Simulation summary

1. Cs2Ag2ZrSe4 (C2): LC-ωPBE calculated bandgap energy 5.45 eV
2. AgScLu₂O₆ (P-1): SevenNet-0 (machine-learned potential) volume 12.5 Å³ per atom
3. Zr2HgAl (P4/mmm): PET-OMat-S (machine-learned potential) volume 20.4 Å³ per atom
4. NbF₅ (P4/n), external pressure of 1.5 GPa: r2SCAN+D3(BJ) me* 2.73 m_0
5. GaInNb₄C₂ (P-6m2): HSE06 average DOS within approximately ±0.2 eV of the Fermi level 0.322 states/eV per atom
6. CrRbTeO₆ (P312), external pressure of 5 GPa: HSE06 me* 4.36 m_0
7. AgNb₂ (P4/nmm): HSE06 calculated bandgap energy 0.00 eV
8. Mg₂Ge₂NSb₃ (C2): HSE06 volume 24.5 Å³ per atom
9. HfTi3N2 (Imma): r2SCAN ΔEf -1.44 eV atom⁻¹
10. Ti6IrBi (Pm-3): HISS volume 16.7 Å³ per atom
11. Cd₂Mn (P4/mmm), cell parameters taken from MnAl₂: PBEsol+DMFT maximum PM-phase persistent d-shell moment 2.362 μ_B, largest instantaneous d-shell magnetic moment 2.772 μ_B
12. Pd₂W₃ (I4/mmm): rMS-RPBEl average DOS within approximately ±0.2 eV of the Fermi level 0.737 states/eV per atom
13. SiCl₃At (Pmn2₁): PET-MAD-S 1.6+D3(BJ) (machine-learned potential) ΔEf -1.17 eV atom⁻¹
14. SiO2 (Cc), +1.5% shear strain between [010] and [001]: GLLB-SC (remark: doubtful) harmonic mean of the directional hole effective masses 3.320 m_0
15. CoW₂Ta₃ (Cmmm): EAM (force field) lowest ω_opt(Γ) (< 0 if imaginary) 63.90 cm-1
16. In₂CrZr₃C₂ (P3m1): PBEsol average DOS within approximately ±0.2 eV of the Fermi level 0.398 states/eV per atom, near-EF spin polarization 21.73 %, G_Hill 84.44 GPa, modulus of elasticity (Hill average) 207.2 GPa, single-crystal elastic constant C11 248.8 GPa, single-crystal elastic constant C12 74.74 GPa
17. C₉H₅N (P-1), external pressure of 2 GPa: HSE06+D3(BJ) calculated bandgap energy 3.80 eV
18. NbSTe (Cm): SevenNet-0 (machine-learned potential) (remark: doubtful: it includes the strain energy of another functional's geometry) ΔEf -0.78 eV atom⁻¹
19. GaFePdHf (I-4m2): AM05 magnetic moment per atom 0.00 μB per atom
20. RbTl₂AsF₆ (Fm-3m): HSE06 energy at which optical absorption first reaches 10 per micrometre 6.514 eV, R(589 nm) 6.325 %, real part of the complex refractive index at 589 nm 1.672, optical extinction coefficient at a wavelength of 589 nm 0.000, real part of the complex refractive index at 193 nm 2.283, optical extinction coefficient at a wavelength of 193 nm 0.095
21. ZnSr₃O₄ (Pm-3m): MACE-MPA-0 (machine-learned potential) compression modulus 92 GPa
22. HfSi₄C₅ (R3m): MACE-MPA-0 (machine-learned potential) ΔEf -0.11 eV atom⁻¹
23. bromoform (CHBr3) (P63): LDA volume 19.6 Å³ per atom
24. MgSr₂S₃ (P-3m1): HSE06 single-crystal elastic constant C33 104.5 GPa, single-crystal elastic constant C44 39.81 GPa, ν (Hill average) 0.264, aggregate compressional wave velocity VP 5.447 km/s, transverse sound velocity vt of the polycrystalline aggregate 3.086 km/s, Debye characteristic temperature from elastic data 354.7 K